First-principles data

Ti4W2Al3C3 (space group C2/c) by r²SCAN -> Ti 3d projected DOS at the Fermi level (states/eV per Ti atom) 0.54, W 5d projected DOS at the Fermi level (states/eV per W atom) 0.47, Al 3p projected DOS at the Fermi level (states/eV per Al atom) 0.11, C 2p projected DOS at the Fermi level (states/eV per C atom) 0.057